DFT results

With DFT (PBEsol), we obtain for PtCo2Ni9 (P4/mmm) (at 4 GPa) an elastic constant C13 of 209.8 GPa, an elastic constant C33 of 345.0 GPa, an elastic constant C44 of 157.5 GPa, a largest spin moment on one atom of 1.752 μB, a Poisson's ratio (Hill average) of 0.306 and a longitudinal speed of sound in a polycrystal of 6.097 km/s.

With HSE06 hybrid DFT, we obtain for PbSrBa (#129) an elastic constant C13 of 15.98 GPa, an elastic constant C33 of 42.33 GPa, an elastic constant C44 of 10.40 GPa, a Poisson's ratio (Hill average) of 0.255, a longitudinal speed of sound in a polycrystal of 2.680 km/s and a transverse speed of sound in a polycrystal of 1.538 km/s.